DFT results

[PET-MAD-S 1.6 (machine-learned potential)] Ga6S6TeSe2 [C2/m] (remark: doubtful: it includes the strain energy of another functional's geometry): energy of mixing from Ga2S2Te and Ga2S2Se in the R-3m structure = 13.75 meV/atom